| Formula | Space group | Functional | Result |
|---|---|---|---|
| Al6As4S3 | Cmc21 | HSE06 | calculated band gap 3.04 eV |
| La4FeGa3O12 | P-1 | r2SCAN | bulk modulus 178 GPa |